First-principles data

At the r2SCAN+rVV10 level, the etch step (*N)2(*NH)Si(NH2) + HF(g) → (*N)(*NH)SiF(NH2) + *NH (HF breaking the Si-N back bond (to *N)) on Si3N4 (amorphous, surface NH2: 4.3 nm⁻², surface NH: 4.3 nm⁻²) (reacting Si initially has N nearest neighbors at 1.71, 1.71, 1.81 and 1.85 Å and loses its bond to the one at 1.85 Å, 1.16 nm² cell) (remark: its edge-sharing tetrahedra may be unusually reactive; one patch of a glass that a learned potential made; one site of one small amorphous model; the surface is metastable, as it has a lower form) shows a d(Si–F) of the new bond in the product of 1.62 angstrom and a d(N–H) of the new bond in the product of 1.01 angstrom.

At the r2SCAN+rVV10 level, the etch step (*GeH)(*Si)2Si(OH) + HF(g) + H2O(g) → (*Si)2SiF(OH) + *GeH2 + H2O(g) (HF breaking the Si-Ge dimer bond, with H2O as the proton's relay) on Si0.5Ge0.5(100), with OH on each dimer's Si and H on its Ge, on alternate sides of the row (at the Si that starts bonded to O at 1.66, Si at 2.35, Si at 2.36 and Ge at 2.47 Å, whose 2.47 Å bond breaks, 1.22 nm² cell) (remark: one random arrangement of the alloy) shows a d(Si–F) of the new bond in the product of 1.61 angstrom and a d(Ge–H) of the new bond in the product of 1.53 angstrom.

At the r2SCAN+rVV10 level, the etch step (*Si)2(*SiF)SiF + F(g) → (*Si)2SiF2 + *SiF• (F• breaking the Si-Si dimer bond; biaxially strained by -2%) on Si(100)-(2×1), with one F on each dimer atom (1.14 nm² cell) shows a d(Si–F) of the new bond in the product of 1.60 angstrom.

According to r2SCAN+rVV10, the etch step (*O)3SiF + CHF3(g) → (*O)2SiF2 + *OCHF2 (CHF3 breaking the Si-O back bond) on amorphous SiO2 slab carrying 4.1 F atoms per nm² of surface (Si site with initial bond lengths Si-F 1.56 Å and Si-O 1.61, 1.62, 1.64 Å, breaking the 1.64 Å bond, 1.45 nm² cell) (remark: one patch of a glass that a learned potential made; one site of one small amorphous model; the surface is metastable, as it has a lower form) has a d(Si–F) of the new bond in the product of 1.56 angstrom and a d(O–C) of the new bond in the product of 1.36 angstrom.